Simulation summary

- LaCN<sub>2</sub>Cl [P2<sub>1</sub>/m], -2.4% isotropic strain within the (001) plane: HSE06@PBE calculated energy band gap 5.06 eV
- C<sub>13</sub>H<sub>10</sub>N<sub>4</sub>S<sub>5</sub> [C2], at 2 GPa: Hartree-Fock calculated energy band gap 5.49 eV
- K2HfRuO6 [Fm-3m, cubic]: MS2 calculated energy band gap 0.00 eV
- Sc<sub>7</sub>Ni<sub>2</sub>Te<sub>2</sub> [Imm2], ε_[100] = +1.5%, uniaxial: HSE06 hybrid DFT calculated energy band gap 0.00 eV